Computed values

We ran HSE06 on La-doped t-HfO$_{2}$ (P42/nmc) with 6.25% cation substitution, 1.56% charge-compensating and 1.56% uncompensated O vacancies per O site (stress-free, Hf$_{30}$La$_{2}$O$_{62}$ SQS supercell, one configuration) (remark: the same calculation in r2SCAN+rVV10 missed its lab check; the tetragonal cell is distorted, and is tetragonal only on average) and found that its orientationally averaged static dielectric constant, clamped cell is 34.0, its smallest principal component of the clamped static dielectric tensor is 23.9, its median principal value of the static relative permittivity tensor, constant strain is 31.3 and its largest principal static dielectric constant at fixed strain is 46.9.
We ran HISS on a V_Si defect in the near-interface region of SiO$_{2}$-on-Si$_{0.75}$Ge$_{0.25}$(001) with Si$_{0.75}$Ge$_{0.25}$ pseudomorphically strained to Si (distance into Si$_{0.75}$Ge$_{0.25}$ from interface 2: 0.6 Å, first coordination shell of 2 O and 2 Si) (remark: one site in one model; shallow levels aren't counted; includes a wider rearrangement of the stack) and found that its stable charge state at the VBM of Si$_{0.75}$Ge$_{0.25}$ is 1 e and its equilibrium charge state with E$_{F}$ at the conduction band edge of Si$_{0.75}$Ge$_{0.25}$ is 0.00 e.